Computed values

Within r2SCAN, from the Fermi surface, UAl3 (space group Pm-3m) is found to have a mean plasma frequency of 4.83 eV. Within r2SCAN meta-GGA, ilmenite-type VMnO3 (space group P-1, #2) is found to have a computed least direct gap of 0.71 eV. Within r2SCAN meta-GGA, RbBi3O5 (rubidium bismuth oxide) (space group P21/c, #14) is found to have an energy of formation of -1.4 eV per atom. ScIn2GaN4 (space group Pmn21) was studied in r2SCAN meta-GGA, where its energy of formation equals -0.7 eV per atom. Within r2SCAN+U, PrBi8Fe7(BO3)16 (space group R3) (remark: 4f moments left out) is found to have a net moment of 0.1 μB per atom. Within r2SCAN meta-GGA, In2WO6 (indium tungsten oxide) (space group P321, #150) is found to have an energy of formation of -2.1 eV per atom. A (11-23) slab of Hf-Ta-W compound Hf2TaW3 (space group P63/mmc, #194) was studied in r2SCAN meta-GGA, where its surface energy equals 3.0 J/m². Within r2SCAN meta-GGA, the (102) surface of MgTaAl2 (space group P4/mmm) is found to have a surface energy of 1.2 J/m². Within r2SCAN meta-GGA, a (113) slab of Cd2Zn4N3H6F9 (space group Cmc21, #36) is found to have a surface energy of 0.4 J/m². A (001) slab of Ba5Tl3O (barium thallium oxide) (space group P4/nmm, #129) was studied in r2SCAN meta-GGA, where its surface energy equals 0.2 J/m². TiTlLi2CsO4 (space group Ima2, #46) was studied in r2SCAN+rVV10, at 300 K with vibrations, where its volume at 300 K with vibrations by r2SCAN equals 15.87 Å³ per atom. Sr2Ga2Se5 (strontium gallium selenide) (space group Pna21, #33) was studied in r2SCAN meta-GGA, where its energy of formation equals -1.5 eV per atom. Within r2SCAN meta-GGA, the Ni-Pt-Cu compound Ni3Pt13Cu2 (space group P31m, #157) is found to have a net moment of 0.2 μB per atom. NaDyO2 (sodium dysprosium oxide) (space group R-3m, #166) was studied in r2SCAN+rVV10, where its electrons' distance to the next band at their edge equals 2.06 eV, its holes' least distance to the next band, among the states near their edge equals 0.00 eV, its hole mass in the lightest direction equals 2.72 mₑ, its hole mass in the heaviest direction equals 3.79 mₑ, its distance from the holes' edge to the other spin's equals 0.00 eV and its holes' distance to the next band at their edge equals 0.00 eV. HgZn5O6 (mercury zinc oxide) (space group P31m, #157) was studied in r2SCAN+rVV10, where its computed band gap equals 0.3 eV. Within the study of a defect (r2SCAN+rVV10, against HSE06's band edges), H in an interstitial position (H_{i}) in Be5Cu9AgSi5Te20 (space group I-4, #82) is found to have a defect's formation energy in mid-gap, under the growth that favours it of 1.56 eV. The (0001) surface of V4Au2C3 (space group P-3m1) was studied in r2SCAN meta-GGA, where its surface energy equals 1.0 J/m². TiPt5Si (titanium platinum silicide) (space group I4/mmm, #139) was studied in r2SCAN meta-GGA, where its energy of formation equals -0.9 eV per atom. Within r2SCAN+U, V5Mo2O19 (vanadium molybdenum oxide) (space group Pm, #6) is found to have a density of 3.15 g/cm³ and an energy above competing phases of 117 meV/atom. BaAu2SnSe4 (barium gold tin selenide) (space group Pban, #50) was studied in r2SCAN meta-GGA, where its bulk modulus equals 25 GPa. Within the study of doping limits (r2SCAN, against HSE06's band edges), Tl2InAlP4 (space group I-4) is found to have a p-type doping limit above the valence-band top of 0.16 eV and a n-type doping limit below the conduction-band bottom of -0.39 eV. the V-Pt compound V11Pt5 (space group P-4m2, #115) (no spin) was studied in r2SCAN meta-GGA, where its energy of formation equals -0.5 eV per atom. Within vdW-DF-cx, As3Se2 (space group R-3m, #166) is found to have a volume of 22 Å³ per atom. Within DFT-LDA, the Y-Pd-Sn compound YPd6Sn (space group Fm-3m, #225) is found to have a bulk modulus of 179 GPa.